First-principles data

Compound  Theory  Split-off energy Δ0 at the valence-band maximum in HSE06 [eV]  HSE06 spin splitting at the valence band maximum [meV]  HSE06 Rashba coefficient αR at the VBM [eV Å]  ΔE_valley (VBM, HSE06) [meV]
defect chalcopyrite CdAl₂Te₄  HSE06 with spin-orbit coupling  0.901  0.000  0.04  0.000